compound; symmetry; system; functional; remark; electron effective mass [electron masses]
demicheleite-(Br) (BiBrS); #62; -; r²SCAN+D4; -; 0.43
BN; #187; ε = +3% along [1-100], all other strain components zero; LDA; doubtful; 0.75
barium strontium tantalum oxide Ba2SrTa2O8; #166; -; mBJ; doubtful: the result may have an error that comes from the set-up or the analysis; 0.88
ordered Hf0.5Ti0.5MoO5; #2; -; r²SCAN+D3(BJ); -; 1.21
BaGe3Te4; #6; -0.75% isotropic strain within the (100) plane; PBEsol; doubtful: it relaxed to a cell whose proportions differ from the given one's by over 8%; 0.29
LiZnCdGaSe4; I-4; -; mTASK; -; 0.24
BGaN2; #156; +2% biaxial strain parallel to (0001), zero out-of-plane strain; LDA; -; 0.38
calcium titanium oxide CaTiO3; #87; -; r²SCAN; -; 2.37
BeCd3SSe3; #156; -; PBEsol; -; 0.10
CdCu2S2Se2Si; #5; +1.5% shear deformation between [100] and [010]; r²SCAN+D4+SOC; -; 0.16
C18H16Cl2N4O2Se2; P-1; -; r²SCAN+D3(BJ); -; 2.13
Ga4B2N4AsP; Cm; -; r²SCAN+D3(BJ)-ATM; doubtful; 0.23